Simulation summary

PET-OMat-S (machine-learned potential) predicts that NiCo2FeB4 (Pm) (-1% uniaxial strain along [010]) has a volume of 7.8 Å³/atom.
DFT (PBEsol) gives NbTi2CN2 (P-3m1) (-3% biaxial strain in the (0001) plane) a strain normal to the (0001) plane of 2.646 %.
DFT (LDA) predicts that B4P3N (P-43m) has a mean electron mass of 0.43 m_e.
DFT (PBEsol) predicts that Ba3Y2O6 (I4/mmm) has an energy of formation of -3.05 eV/atom.
DFT (PBE) gives LaHf2TaO8 (I-4) (on the lattice of LuHf2TaO8) a hole mass (harmonic mean over directions) of 2.206 m_e.
PET-OMat-S (machine-learned potential) predicts that Ti4Hf3N7 (Immm) has an energy of formation of -1.78 eV/atom.
PBE+D3(BJ) predicts that ZrSnS3Se (P3m1) has an energy of formation of -1.04 eV/atom.
rev-vdW-DF2 predicts that a 2D sheet of Hf3S5Se (+1.5% biaxial strain in its plane) has an electron affinity of 5.24 eV.